Q: What does transition-state theory on rev-vdW-DF2//r²SCAN+rVV10 give for the reaction O-[C3H9Si]* + SiH(NMe2)3 → O-SiH(NMe2)2* + [C3H9Si]NMe2 (SiH(NMe2)3 = tris(dimethylamino)silane) at a full inhibitor layer of (dimethylamino)trimethylsilane (bound by SiMe3(NMe2) + H* → SiC3H9* + C2H7N; 2.8 per nm²) on amorphous SiO2 with 4.1 OH per nm² (1.45 nm² cell, gas at 10 Pa) (remark: not checked against measurements; one patch of a glass that a learned potential made; the slab has a lower form; with estimated vibrations)?
A: The log10 k_fwd (k_fwd in s⁻¹, adsorbed reactant) at 250 °C is -16.5.

Q: What does transition-state theory on optB88-vdW//r²SCAN+rVV10 give for the reaction Hf(MeCp)2Me(OMe) → Hf(MeCp)2(OMe)* + Me* (Hf(MeCp)2Me(OMe) = methoxo(methyl)bis(methylcyclopentadienyl)hafnium) at a full inhibitor layer of acetylacetone (enol) (bound by Hacac → C5H7O2* + ½ H2; 2.7 per nm²) on bare W(110) surface (10 Pa gas pressure, 1.48 nm² cell) (remark: not checked against measurements; a higher saddle may lie on the way; from a constrained structure, not a true saddle; the inhibitors move aside, over an unknown barrier; with estimated vibrations)?
A: The log10 k_fwd (k_fwd in s⁻¹, adsorbed reactant) at 250 °C is -16.0.

Task: estimate the transition-state theory on HSE06-D3(BJ)//r²SCAN+rVV10 result for the reaction [C2F3O2]* + Hf(NMe2)4 → NMe2* + [C2F3O2]Hf(NMe2)3 (Hf(NMe2)4 = tetrakis(dimethylamido)hafnium) at a full inhibitor layer of CF3COOH (bound by CF3COOH + NH2* → C2O2F3* + NH3; 3.4 per nm²) on a-Si3N4 slab terminated by NH2 (4.3 nm⁻²) and NH (4.3 nm⁻²) (10 Pa gas pressure, 1.16 nm² cell) (remark: not checked against measurements; an unconfirmed saddle; its edge-sharing tetrahedra may be unusually reactive; one patch of a glass that a learned potential made; the slab has a lower form; with estimated vibrations).
Answer: log10 k_fwd (k_fwd in s⁻¹, adsorbed reactant) at 250 °C -18.6

Task: estimate the transition-state theory on rev-vdW-DF2//r²SCAN+rVV10 result for the reaction HfCp(OMe)3 → Hf(C5H5)(OMe)2* + OMe* (HfCp(OMe)3 = (cyclopentadienyl)trimethoxohafnium) at a full inhibitor layer of butanethiol (bound by BuSH → C4H9S* + ½ H2; 5.7 per nm²), less one molecule per cell, on bare Ru(0001) surface (10 Pa gas pressure, 1.57 nm² cell) (remark: not checked against measurements; from a constrained structure, not a true saddle; with estimated vibrations).
Answer: log10 k_fwd (k_fwd in s⁻¹, adsorbed reactant) at 250 °C -25.9

Q: What does transition-state theory on HSE06-D3(BJ)//r²SCAN+rVV10 give for the reaction O-[C6H11]* + MoO2Cl2 → O-MoOCl2(O[C6H11])* at a full inhibitor layer of 3-hexyne (bound by hexyne + H* → C6H11*; 2.5 per nm²) on amorphous HfO2 surface bearing 6.7 OH groups per nm² (10 Pa gas pressure, 1.19 nm² cell) (remark: not checked against measurements; from a constrained structure, not a true saddle; one patch of a glass that a learned potential made; with estimated vibrations)?
A: The log10 k_fwd (k_fwd in s⁻¹, adsorbed reactant) at 400 °C is -1.0.

Task: estimate the transition-state theory on HSE06-D3(BJ)//r²SCAN+rVV10 result for the reaction O-H* + Ru(EtCp)(NC4H4) → O-Ru(NC4H4)* + EtCpH (Ru(EtCp)(NC4H4) = (ethylcyclopentadienyl)(pyrrolyl)ruthenium) on amorphous Al2O3 surface bearing 7.2 OH groups per nm² (10 Pa gas pressure, 1.11 nm² cell) (remark: r2SCAN+rVV10 missed its lab check on sticking probabilities; a lower path may exist; one patch of a glass that a learned potential made; the slab has a lower form; with estimated vibrations).
Answer: log10 k_fwd (k_fwd in s⁻¹, adsorbed reactant) at 250 °C -13.8